Computed values

formula, system, method, remark, ¹⁷O NMR quadrupolar coupling parameter C_Q [MHz]
am-InGaZnO4, "O atom (bonded to 1 In and 2 Ga; 3.22 Å from the defect) at interstitial H (charge +1; as a hydroxyl; nearest metals In at 2.5 Å, In at 2.7 Å, Ga at 2.7 Å, Ga at 2.9 Å and In at 3.1 Å)", LAK on r2SCAN geometries, such values missed their lab check; a learned potential made the glass, 5.05